1. gaseous Li(O2CH), name: (formato)lithium: binary-encounter-Bethe (BEB) theory on Hartree-Fock orbitals with an ωB97M-V threshold (remark: not checked against measurements) total electron-impact ionization cross section at 100 eV 6.13 Å², total electron-impact ionization cross section at 200 eV 5.21 Å², total electron-impact ionization cross section at 500 eV 3.23 Å², total electron-impact ionization cross section at 1000 eV 2.01 Å²
2. gaseous BMe2Et, name: ethyldimethylborane: binary-encounter-Bethe (BEB) theory on Hartree-Fock orbitals with an ωB97M-V threshold (remark: not checked against measurements) total electron-impact ionization cross section at 100 eV 13.0 Å², total electron-impact ionization cross section at 200 eV 10.2 Å², total electron-impact ionization cross section at 500 eV 5.94 Å², total electron-impact ionization cross section at 1000 eV 3.59 Å²
3. gaseous SiF4(NHMe2), name: (dimethylamine)tetrafluorosilicon: binary-encounter-Bethe (BEB) theory on Hartree-Fock orbitals with an ωB97M-V threshold (remark: not checked against measurements) total electron-impact ionization cross section at 100 eV 12.7 Å², total electron-impact ionization cross section at 200 eV 11.3 Å², total electron-impact ionization cross section at 500 eV 7.20 Å², total electron-impact ionization cross section at 1000 eV 4.52 Å²
4. gaseous SF2Br, name: bromodifluorosulfur: binary-encounter-Bethe (BEB) theory on Hartree-Fock orbitals with an ωB97M-V threshold (remark: not checked against measurements) total electron-impact ionization cross section at 100 eV 8.01 Å², total electron-impact ionization cross section at 200 eV 6.75 Å², total electron-impact ionization cross section at 500 eV 4.17 Å², total electron-impact ionization cross section at 1000 eV 2.58 Å²